{"formula": "monoclinic RbTl2GeS3", "sg": "#12", "xc": "r2SCAN+rVV10", "mass density [g/cc]": 5.48, "energy relative to competing phases [meV atom⁻¹]": 16, "E_coh per atom [eV per atom]": 3.40}
{"formula": "rhombohedral Li2Mn3F8", "sg": "#166", "xc": "r2SCAN+U", "mass density [g/cc]": 3.42, "energy relative to competing phases [meV atom⁻¹]": 69}
{"formula": "cubic manganese tetraboride", "sg": "#229", "experiment": "MnB4 (monoclinic): density 4.45 g/cm³ (theoretical density)", "xc": "r²SCAN", "mass density [g/cc]": 3.73, "energy relative to competing phases [meV atom⁻¹]": 801, "E_coh per atom [eV per atom]": 5.03, "N(EF) [per eV per atom]": 0.24}
{"formula": "Ba2(O2)F2", "sg": "C2/m", "xc": "r2SCAN+rVV10", "mass density [g/cc]": 5.38, "energy relative to competing phases [meV atom⁻¹]": 18, "E_coh per atom [eV per atom]": 5.16}
{"formula": "barylite-1O (BaBe2Si2O7)", "experiment": "BaBe2Si2O7 (barylite, orthorhombic): density 4.07 g/cm³", "xc": "r²SCAN", "mass density [g/cc]": 4.01, "energy relative to competing phases [meV atom⁻¹]": -39, "E_coh per atom [eV per atom]": 6.40}
{"formula": "Mn2CoRhAs2", "sg": "Pm", "xc": "r²SCAN", "mass density [g/cc]": 8.25, "energy relative to competing phases [meV atom⁻¹]": 23, "E_coh per atom [eV per atom]": 4.13, "N(EF) [per eV per atom]": 0.46}
{"formula": "Cs2VF6", "sg": "Cmcm", "xc": "r2SCAN+U", "mass density [g/cc]": 4.35, "energy relative to competing phases [meV atom⁻¹]": -38}
{"formula": "MgB9N", "sg": "R-3m", "experiment": "density 2.57 g/cm³ (trigonal, X-ray density from lattice parameters)", "xc": "r²SCAN", "mass density [g/cc]": 2.60, "energy relative to competing phases [meV atom⁻¹]": -67, "E_coh per atom [eV per atom]": 6.09}
{"formula": "trigonal V2Mn3Ga", "sg": "#164", "xc": "r²SCAN", "mass density [g/cc]": 6.89, "energy relative to competing phases [meV atom⁻¹]": -13, "E_coh per atom [eV per atom]": 3.94, "N(EF) [per eV per atom]": 0.50}
{"formula": "CdGaAlTe4", "sg": "I-4", "xc": "r²SCAN", "mass density [g/cc]": 5.19, "energy relative to competing phases [meV atom⁻¹]": 0, "E_coh per atom [eV per atom]": 2.90}
{"formula": "AcSi", "sg": "Pnma", "xc": "r²SCAN", "mass density [g/cc]": 7.35, "E_coh per atom [eV per atom]": 4.73}
{"formula": "orthorhombic TmCoGa3", "sg": "#62", "xc": "r²SCAN", "mass density [g/cc]": 8.72, "energy relative to competing phases [meV atom⁻¹]": 21, "N(EF) [per eV per atom]": 0.39}
{"formula": "cubic barium difluoride", "experiment": "density 4.89 g/cm³ (printed as specific gravity), cohesive energy 366.7 kcal/mol", "xc": "r²SCAN", "mass density [g/cc]": 4.90, "energy relative to competing phases [meV atom⁻¹]": -848, "E_coh per atom [eV per atom]": 5.45}
{"formula": "tetragonal Zn5TeSe4", "sg": "#119", "xc": "r2SCAN+rVV10", "mass density [g/cc]": 5.44, "energy relative to competing phases [meV atom⁻¹]": 14, "E_coh per atom [eV per atom]": 2.93}
{"formula": "chromium aluminium carbide MAX phase", "sg": "#194", "experiment": "density 5.24 g/cm³ (theoretical (X-ray) density)", "xc": "r²SCAN", "mass density [g/cc]": 5.27, "energy relative to competing phases [meV atom⁻¹]": -7, "E_coh per atom [eV per atom]": 4.68, "N(EF) [per eV per atom]": 0.43}
{"formula": "wurtzite-derived beryllium silicon nitride", "experiment": "density 3.24 g/cm³ (298 K, X-ray)", "xc": "r²SCAN", "mass density [g/cc]": 3.24, "E_coh per atom [eV per atom]": 5.91}